DFT results

Formula & Symmetry & Method & Result \\
\hline
PtIr$_3$Ba$_2$Sb$_4$ & P$\bar{4}$m2 & DFT-r2SCAN & main component V$_{zz}$ of the EFG tensor at Pt 8.18 ×10²¹ V/m²; Pt quadrupolar asymmetry parameter η$_Q$ 0.00 \\
Mg8Ag2Au & C2/m & DFT-r2SCAN & main component V$_{zz}$ of the EFG tensor at Au 10.0 ×10²¹ V/m²; Au quadrupolar asymmetry parameter η$_Q$ 0.80; modulus of the gold nuclear quadrupole coupling e²Qq/h 132 MHz; highest Au NQR frequency 73.0 MHz \\
HgCuAg$_2$F$_6$ & P2$_1$/c & r2SCAN+U & main component V$_{zz}$ of the EFG tensor at Hg -28.3 ×10²¹ V/m²; Hg quadrupolar asymmetry parameter η$_Q$ 0.21; modulus of the mercury nuclear quadrupole coupling e²Qq/h 265 MHz; highest Hg NQR frequency 134 MHz \\
Pt5InTe & P4/mmm & DFT-r2SCAN & main component V$_{zz}$ of the EFG tensor at Te 2.85 ×10²¹ V/m² \\
Zn$_2$AuAg$_3$ & C2/m & DFT-r2SCAN & main component V$_{zz}$ of the EFG tensor at Au 7.38 ×10²¹ V/m²; Au quadrupolar asymmetry parameter η$_Q$ 0.40; modulus of the gold nuclear quadrupole coupling e²Qq/h 97.7 MHz; highest Au NQR frequency 50.1 MHz \\
Al$_2$GaAuCa & I4mm & DFT-r2SCAN & main component V$_{zz}$ of the EFG tensor at Au -16.2 ×10²¹ V/m²; Au quadrupolar asymmetry parameter η$_Q$ 0.00 \\
Hf2MnCoIr2Al2 & P-4m2 & DFT-r2SCAN & main component V$_{zz}$ of the EFG tensor at Co 0.20 ×10²¹ V/m²; modulus of the cobalt nuclear quadrupole coupling e²Qq/h 2.07 MHz; highest Co NQR frequency 0.444 MHz \\
Al$_5$AuPtCa & Imm2 & DFT-r2SCAN & main component V$_{zz}$ of the EFG tensor at Au 4.82 ×10²¹ V/m²; Au quadrupolar asymmetry parameter η$_Q$ 0.70; modulus of the gold nuclear quadrupole coupling e²Qq/h 63.7 MHz; highest Au NQR frequency 34.4 MHz \\
Ga$_6$PtRhBa$_2$ & R$\bar{3}$m & DFT-r2SCAN & main component V$_{zz}$ of the EFG tensor at Pt 4.98 ×10²¹ V/m²; Pt quadrupolar asymmetry parameter η$_Q$ 0.00 \\
CuPtPd$_2$ & Cmmm & DFT-r2SCAN & main component V$_{zz}$ of the EFG tensor at Pd -0.87 ×10²¹ V/m²; modulus of the palladium nuclear quadrupole coupling e²Qq/h 13.9 MHz; highest Pd NQR frequency 3.84 MHz; main component V$_{zz}$ of the EFG tensor at Pt 2.05 ×10²¹ V/m²; Pt quadrupolar asymmetry parameter η$_Q$ 0.31 \\
PtNi$_2$Ti & Cmcm & DFT-r2SCAN & main component V$_{zz}$ of the EFG tensor at Pt 14.0 ×10²¹ V/m²; Pt quadrupolar asymmetry parameter η$_Q$ 0.28 \\
In$_2$Pt$_2$IrSc$_5$ & P4/mbm & DFT-r2SCAN & main component V$_{zz}$ of the EFG tensor at Ir 8.58 ×10²¹ V/m²; Ir quadrupolar asymmetry parameter η$_Q$ 0.00; modulus of the iridium nuclear quadrupole coupling e²Qq/h 169 MHz; highest Ir NQR frequency 84.6 MHz; main component V$_{zz}$ of the EFG tensor at Pt -17.4 ×10²¹ V/m²; Pt quadrupolar asymmetry parameter η$_Q$ 0.68 \\